Calculated properties

According to DFT (PBEsol), Ga_Au (6-fold site) in Au3 Sb2 (P2_1/c) (substitution level 1/18) has a lattice constant a of 4.345 Å, a b-axis lattice constant of 8.043 Å, a c lattice constant of 6.933 Å, a mean distance between the dopant and its 6 nearest neighbours of 2.640 Å and a change in average atomic volume of -0.218 %.

According to DFT (r2SCAN), Ge_Ga in Ga2 Nb1 Pt9 (P4/mmm) (substitution level 1/4) has a lattice constant a of 3.952 Å, a c lattice constant of 11.76 Å, a mean distance between the dopant and its 12 nearest neighbours of 2.806 Å and a change in average atomic volume of 0.661 %.